{"compound": "HfPtAl", "space_group": "P-62c", "system": "Au substituting for Pt (9-fold site), 1 in 12", "method": "PET-OMat-S (machine-learned potential)", "substitution energy [eV]": 1.53}
{"compound": "GdNiAl(10-10) slab", "space_group": "P-62m, No. 189", "system": "11.8 Å film", "method": "r²SCAN", "net magnetic moment μ [μB/atom]": 2.51}
{"compound": "Cu₂SiS₂Se", "space_group": "Imm2, No. 44", "method": "vdW-DF-cx", "theoretical electronic band gap [eV]": 0.42}
{"compound": "Sc₃Te₄(1 1 0) slab", "space_group": "C2/m, No. 12", "system": "3.9 Å film", "method": "HSE", "remark": "doubtful: it includes the strain energy of another functional's geometry", "surface energy σ [J/m^2]": 0.48}
{"compound": "AuHS", "space_group": "Aem2, No. 39", "system": "2D form, 1 layer", "method": "vdW-DF3-opt2", "energy of cleavage [J/m^2]": 0.36}
{"compound": "SrMnCr2O8", "space_group": "P-3", "system": "W substituting for Cr, 1 in 6", "method": "rVV10+U", "remark": "not the ground state", "total magnetization of the cell [μ_B]": 15, "largest on-site spin moment [μ_B]": 4.475}
{"compound": "LaRh₃", "space_group": "C2/m, No. 12", "system": "Rh-site Pt (site 3 of 3), 1 in 27", "method": "SOGGA", "remark": "doubtful: it includes the strain energy of another functional's geometry", "substitution energy [eV]": -0.76}
{"compound": "AuSn(1 1 0) slab", "space_group": "Pnma, No. 62", "system": "9.9 Å film", "method": "HSE", "WF [eV]": 4.23}
{"compound": "Ruddlesden-Popper dibarium stannate", "system": "Sn-site Hf, 1 in 5", "method": "DD-r2SCANH", "theoretical largest energy gap near the Fermi level [eV]": 5.857, "theoretical energy gap between occupied and unoccupied states [eV]": 5.857}
{"compound": "Cd3HgSe4", "space_group": "Pmn21", "system": "(010) surface, 14.9 Å film", "method": "HSE", "theoretical smallest direct gap [eV]": 1.547}
{"compound": "Sr₅N₂Se₂(1 1 0) slab", "space_group": "C2/m, No. 12", "system": "9.2 Å film", "method": "HSEsol", "E_vac − E_VBM [eV]": 4.09}
{"compound": "TlAsSe₃", "space_group": "P2₁, No. 4", "system": "neutral antisite Se on the As sublattice, 40-atom cell", "method": "HSE", "theoretical largest energy gap near the Fermi level [eV]": 0.868, "theoretical energy gap between occupied and unoccupied states [eV]": 0.000}
{"compound": "PdHgRh2O6", "space_group": "Cmmm", "system": "As substituting for O (2-fold site), 1 in 18", "method": "r²SCAN", "average DOS within approximately ±0.4 eV of the Fermi level [states/eV per atom]": 0.626}
{"compound": "Ta2W2MoSi10", "space_group": "Fmm2", "system": "neutral W vacancy (site 1 of 2), 45-atom cell", "method": "GGA-PBEsol", "average DOS within approximately ±0.4 eV of the Fermi level [states/eV per atom]": 0.267}
{"compound": "Ga3Al5P4As4", "space_group": "P1", "system": "Si substituting for Ga (site 3 of 3), 1 in 6", "method": "HSE", "theoretical largest energy gap near the Fermi level [eV]": 1.673, "theoretical energy gap between occupied and unoccupied states [eV]": 0.000}
{"compound": "KCr₅Se₈", "space_group": "C2/m, No. 12", "system": "neutral interstitial Se, 28-atom cell, from the pure elements", "method": "optPBE-vdW", "remark": "doubtful: it includes the strain energy of another functional's geometry", "E_f [eV]": 1.94}
{"compound": "Hf₆NiTe₂", "space_group": "P31m, No. 157", "system": "neutral antisite Ni on the Hf sublattice (14-fold site), 27-atom cell", "method": "HISS", "average DOS within approximately ±0.4 eV of the Fermi level [states/eV per atom]": 0.426}
{"compound": "BiSb5Se9", "space_group": "P31m", "method": "rev-vdW-DF2", "Bi₂Se₃–Sb₂Se₃ mixing energy (P-3m1 endmembers as reference) [meV atom⁻¹]": -0.083}
{"compound": "Rh₉Co₂Zn", "space_group": "P4/mmm, No. 123", "system": "neutral Co vacancy, 48-atom cell", "method": "HSE", "remark": "doubtful: the cells may be in different spin or electronic states, so their differences needn't come from the stated change", "total magnetization of the cell [μ_B]": 26.81}
{"compound": "Sc6SiAs2Se3", "space_group": "C2/m", "system": "neutral Se vacancy (site 2 of 2), 36-atom cell, from the pure elements", "method": "BEEF-vdW", "remark": "doubtful: it includes the strain energy of another functional's geometry", "E_f [eV]": 3.88}
{"compound": "Y₃ScIn₄", "space_group": "P4/mmm, No. 123", "system": "neutral Y vacancy (14-fold site), 32-atom cell", "method": "r²SCAN", "average DOS within approximately ±0.4 eV of the Fermi level [states/eV per atom]": 0.604}
{"compound": "CdSiPAs(0 1 0) slab", "space_group": "Cc, No. 9", "system": "4.1 Å film", "method": "r²SCAN", "conduction band minimum below the vacuum level [eV]": 4.33}
{"compound": "Mg₄La₂AuAg", "space_group": "Amm2, No. 38", "method": "PET-OMAD-S (machine-learned potential)", "mean atomic volume [Å3/atom]": 24.4}
{"compound": "CoAl₁₁", "space_group": "P-3m1, No. 164", "system": "Co-site Pt, 1 in 4", "method": "MS-PBEl", "remark": "doubtful: it includes the strain energy of another functional's geometry", "substitution energy [eV]": -1.56}
{"compound": "Ge₂STe", "space_group": "Cc, No. 9", "method": "HSE", "theoretical largest energy gap near the Fermi level [eV]": 0.726, "theoretical energy gap between occupied and unoccupied states [eV]": 0.726}
{"compound": "AgZn2GaS4", "space_group": "I-42m", "method": "r²SCAN", "hole conductivity effective mass (directional harmonic mean) [mₑ]": 0.602}
{"compound": "CaAg₂", "space_group": "Imma, No. 74", "method": "HSE", "average DOS within approximately ±0.4 eV of the Fermi level [states/eV per atom]": 0.350}
{"compound": "Sc₂S(1 1 0) slab", "space_group": "P4/nmm, No. 129", "system": "10.2 Å film", "method": "GGA-PBEsol", "average DOS within approximately ±0.2 eV of the Fermi level [states/eV per atom]": 0.864}
{"compound": "Zr3AlS", "space_group": "Cmcm", "system": "neutral S interstitial, 30-atom cell, from the pure elements", "method": "PET-OMat-S (machine-learned potential)", "remark": "doubtful: it relaxed to a cell whose proportions differ from the given one's by over 8%", "E_f [eV]": -0.70}
{"compound": "BaCuGa₃(1 0 0) slab", "space_group": "I4mm, No. 107", "system": "4.4 Å film", "method": "r²SCAN", "theoretical electronic band gap [eV]": 0.00}
{"compound": "HfTaNi₆", "space_group": "P-6m2, No. 187", "system": "Ni-site Pd (site 1 of 2), 1 in 18", "method": "HSE", "average DOS within approximately ±0.4 eV of the Fermi level [states/eV per atom]": 0.279}
{"compound": "TeOSe", "space_group": "P21/m", "system": "Sb substituting for Se, 1 in 8", "method": "HSE06+D3(BJ)", "remark": "doubtful: it includes the strain energy of another functional's geometry", "substitution energy [eV]": 1.39}